ordered Hf0.5Zr0.5O2 in Pc, C_{O}-Si_{Hf} associate, polar orthorhombic phase, Hf and Zr in alternate (001) planes, charge -1, spin 1/2, on the O site with 2 Hf and 2 Zr at a mean 2.19 Å, about C1 symmetry, nucleus: Zr with 6 O at 2.04 to 2.28 Å and 1 C at 2.33 Å, 2.33 Å from the atom with the most spin by r2SCAN on HSE06 geometries (remark: this charge is never the stable one) -> quadrupolar coupling constant of ⁹¹Zr -18.1 MHz, ∫(ρ↑ − ρ↓) dV over the atom's Voronoi cell 0.054 electrons
homogeneous gas reaction in which GaF3 and BBr3 swap ligands to yield GaBrF2 and BBr2F by CCSD(T)//ωB97X-D3(BJ) (remark: not checked against measurements) -> heat of reaction ΔH at 298 K -110.6 kJ/mol
interstitial H in amorphous In-Sn-Zn oxide (In:Sn:Zn = 4:1:1), mean over sites by HSE06 (remark: a learned potential made the glass; not checked against measurements; in r2SCAN it would probably ionise first at some sites; a larger cell would probably lower r2SCAN's barrier at some sites) -> lowest single-jump barrier, M–H → M′–H, charge -1 0.75 eV
reactant complex (RC) for the ligand-exchange reaction RuHCl(CO)3 + AlH3 → RuH2(CO)3 + AlH2Cl in the gas phase, spin-zero state by ωB97X-D3(BJ) -> Ru-Cl bond length (bond that breaks during the reaction) 2.40 Å, MBO of the Ru–Cl bond that breaks in the reaction 0.93, Al-H bond length (bond that breaks during the reaction) 1.82 Å, MBO of the Al–H bond that breaks in the reaction 0.39, ruthenium–hydrogen distance for the bond that the reaction forms 1.70 Å, bond order (Mayer) of the Ru–H bond formed on going from reactants to products 0.52
germanium(II) telluride in R3m, polar rhombohedral structure, in biaxial tension in (0001), equal strains in the plane, free along its normal by r2SCAN -> elastic strain energy per atom under a biaxial strain of 0.8% 1.1 meV per atom, elastic strain energy per atom under a biaxial strain of 2% 6.3 meV per atom
hydroxylated α-Al2O3(0001), with 15.3 bridging OH per nm², reaction O-H* + O-Hf(OH)3* → (O)2Hf(OH)2* + H2O (condensation; following O-H* + HfCl4 → O-HfCl3* + HCl and then O-HfCl3* + H2O → O-HfCl2(OH)* + HCl and then O-HfCl2(OH)* + H2O → O-HfCl(OH)2* + HCl and then O-HfCl(OH)2* + H2O → O-Hf(OH)3* + HCl; the grafted Hf is bonded to one O and two OH of the surface), 1.37 nm² cell by ωB97M-V//r2SCAN+rVV10 (remark: not checked against measurements) -> reaction energy to the separated products at the best site found 1.11 eV
third transition state in the aqueous cleavage of the Ti-O bond of Ti(OH)3-OTi(OH)3 (a cluster model of TiO2) by two HF, 3 further explicit waters, etchant at 1 mol/L, its parts already together, a path on which the metal first binds the new group; at this point: Ti-O breaks by B3LYP-D4/C-PCM -> Ti-O bond distance (bond to the leaving group) 2.864 Å, magnitude of the imaginary vibrational frequency 63 cm^-1
atomic H overlayer on Pt(111), 10.6 × 10¹⁴ H atoms/cm² by r2SCAN+rVV10 on rescaled rev-vdW-DF2 geometries (remark: the same calculation in rev-vdW-DF2 missed its lab check on pure metals) -> ΔE_ads per H atom referenced to ½ H2(g), exothermic negative -0.54 eV
clean Al(111) surface, Cl atom (bonded to Mo) of intact adsorbed MoCl5, 0.91 nm⁻² coverage by r2SCAN ΔSCF on r2SCAN+rVV10 geometries (remark: not checked against measurements; may be in another magnetic state; a charge-transfer final state, so the main line may lie higher) -> ΔBE(Cl 2p3/2) vs. Cl bonded to H in HCl(g) (adsorbate-free surface work function Φ added) -7.25 eV, Cl 2p3/2 BE shift due to final-state effects, referenced to Cl bound to H in HCl vapor (WF of the adsorbate-free surface added to the BE) -5.56 eV
isolated Au(ads) at step B (triangular microfacet) of Ag(111) by r2SCAN+rVV10 (remark: this method missed its lab check on metal adatoms) -> adsorption energy at the base of the step, with respect to an isolated atom (negative means binding) -3.768 eV
bare Ir(111) surface, ordered monolayer of the amine C12H27N (R-NH2 → RNH2*, R = dodecyl), surface density 5.24 molecules per nm², 1 in each cell by r2SCAN+rVV10 on rev-vdW-DF2 geometries (remark: this kind of calculation missed its lab check; such changes were mostly too negative) -> ΔΦ -3.76 eV
a-GaZnO (Ga:Zn = 2:1), 11 non-hydroxyl O atoms (those within 4 Å of the defect) at interstitial H (charge +1; as a hydroxyl; nearest metals Zn at 2.4 Å, Ga at 2.5 Å, Ga at 2.8 Å, Ga at 2.8 Å and Ga at 2.9 Å) by r2SCAN (remark: not checked against measurements; a learned potential made the glass; includes a lasting rearrangement of the glass; without the cell's charged background, about 0.2 eV higher per unit of positive charge) -> mean initial-state ΔEB(O 1s) relative to the same atoms with no defect 0.15 eV
gaseous V((CH3)3CNH)Cl3 by ωB97X-D3(BJ) -> permanent electric dipole moment (μ) 4.58 D
Ta2AlC in P63/mmc, interstitial fluorine (F_{i}) diffusion, highest-lying saddle configuration for diffusion in 3D, fluorine neighboured by 3 Ta and 3 C, host carbon dislodged from lattice sites by r2SCAN -> partial charge on fluorine from Bader analysis -0.83 e, volume of the F atom's Bader basin 7.8 Å3
amorphous Hf2Si2O5N2 network, reaction Hf-N + H2 → Hf-H + H-N of one molecule with one Hf-N bond, at one 2.01 Å bond picked for a low transition state, with the attacked Hf bonded to 3 O and 2 N, and the leaving N to 4 Hf at angles of 96°, 103° and 151° to the bond, at the transition state by r2SCAN+rVV10 (remark: a learned potential made the glass; the attacked bond doesn't fully break) -> imaginary vibrational frequency with the remaining glass atoms frozen 971 cm^-1, distance of the departing nitrogen atom from the attacked hafnium atom 2.09 Å, d(Hf–H) between the attacked atom and the attacking atom from the molecule 2.11 Å, H···H distance (attacking atom of the molecule to transferred atom) 0.98 Å, separation between the departing nitrogen and the hydrogen being transferred 1.42 Å
beryllium selenide in F-43m, under uniaxial tension along [111], all other stress components relaxed by RPBE -> Cauchy stress at 1% tensile strain 1.44 GPa, Cauchy stress at 2.5% tensile strain 3.47 GPa, Cauchy stress at 5% tensile strain 6.48 GPa, Cauchy stress at 7.5% tensile strain 8.89 GPa, Cauchy stress at 10% tensile strain 10.5 GPa, Cauchy stress at 12.5% tensile strain 10.8 GPa
zinc-blende GaAs in F-43m, Co on Ga's site, charge -1, spin 3/2, about Td symmetry, nucleus: As with 4 Ga at 2.45 to 2.46 Å, 10.12 Å from the atom with the most spin, mean of 12 alike by PBEsol on HSE06 geometries -> arsenic-75 quadrupolar coupling constant CQ -1.28 MHz, ∫(ρ↑ − ρ↓) dV over the atom's Voronoi cell 0.004 electrons
bare TiN(100), N atom (in C2H6N; bonded to 2 C, and to Ti of the surface) of the adsorbed product of the step HfCp(NMe2)3 → Hf(C5H5)(NMe2)2* + NMe2*, coverage 0.86 per nm² by PBEsol ΔSCF on r2SCAN+rVV10 geometries (remark: not checked against measurements; the program warned about the relaxation's electronic state; the product may have lower forms; the hole is probably overscreened in this small cell) -> core-level N 1s binding-energy shift (relative to N bonded to 2 C and Hf in gaseous HfCp(NMe2)3, a mean over 3 such atoms, after adding the adsorbate-free surface's work function) -2.12 eV
thermal atomic layer deposition of copper on Cu(111) from Cu(dmap)2 and O2, dosed in that order, doses: 10 Pa for 2 s then 100 Pa for 10 s, with 5 s purges, dmap: 1-dimethylamino-2-propoxide by a mean-field microkinetic model on RPBE//rev-vdW-DF2 (worse than guessing on published processes) (remark: this model missed its lab check; deposition by the precursor itself is probably false at low temperatures; the growth of metal is probably false, as such processes give oxides; the precursor already loosens a ligand as it lands; the model has no sink for the precursor's carbon, so any that stays limits growth; saturation is unsure, as dense layers rebuild the surface; no growth of Cu; that may be false, as this functional puts deposition too far uphill) -> net GPC (Cu, 400 °C) 0.00 atoms/nm²
Rh substituting for one Si atom in the top layer of Si/Ti-terminated TiSi(210), in the b < c < a setting by rev-vdW-DF2 -> Rh height above the topmost atoms of the clean surface 0.14 Å, off-center displacement of Rh 0.14 Å, Rh–Si nearest-neighbour distance 2.47 Å, Rh–Ti nearest-neighbour distance 2.49 Å, QTAIM charge of Rh -1.26 e, maximum displacement of the host atoms 0.10 Å
the aqueous cleavage of the Si-N bond of Si(NH2)2(OH)-NHSiH3 (a cluster model of silicon nitride) by H3PO4, 1 further explicit water, etchant at 1 mol/L, an alternative to the lowest path found, associative path by ωB97M-V/C-PCM//B3LYP-D4 (remark: this method missed its lab check; the vibrations don't confirm a saddle; ωB97M-V's Si-N barriers are far below those from measured etch rates) -> activation free energy at 25 °C (largest rise from the reactants or any earlier minimum) 36.9 kJ/mol
zinc monoxide, Si_{Zn}-V_{Zn} associate, charge 0, C1 symmetry, local vibrational mode: the 2nd highest of 5 found about its light atoms, mainly a stretch of O-Si by PBEsol at r2SCAN's lattice (remark: its lab check passed, but had no case like this; further local modes may be missing) -> harmonic wavenumber ν̃ 788 cm^-1
the reaction Si3H8* → SiH3SiHSiH3* + H* on Si-terminated PtSi(011) (axes b < a < c) precovered with 6.3 Cl per nm², 1.58 nm² cell by harmonic transition-state theory on r2SCAN+rVV10//rev-vdW-DF2 (remark: the same calculation in rev-vdW-DF2 missed its lab check on clean surfaces' barriers; the surface itself rearranges) -> log10 of the forward rate constant in s⁻¹ at 200 °C 2.6, log10 of the forward rate constant in s⁻¹ at 300 °C 3.9, log10 of the forward rate constant in s⁻¹ at 400 °C 4.9, log10 of the reverse rate constant in s⁻¹ at 300 °C, per site at unit coverages 7.3, log10 of the probability of reaction per impinging gas molecule at 300 °C, provided the layer does not block it -9.7
a free-standing (001) film of 6 cation layers cut from monoclinic (P21/c) ZrO2, 2×1 cell, bare, doped with 1 Si for Zr per 54 Å² cell, dopants in the middle layers by r2SCAN+rVV10 (remark: not checked against measurements; the doped film is only metastable) -> dissolution energy of SiO2 (α-cristobalite) with formation of monoclinic ZrO2 1.081 eV per Si, absolute value of the change in the vacuum potential jump on dopant incorporation 0.01 eV